DFT results

Calculations on tetragonal SrAg₄In₄ (space group P4/nbm, No. 125) with DFT (r2SCAN) yield a magnetic moment of 0.00 μB/atom.
With r²SCAN+rVV10, we obtain for BaTiO3 (space group Amm2) a magnetic moment of 0.00 μB/atom.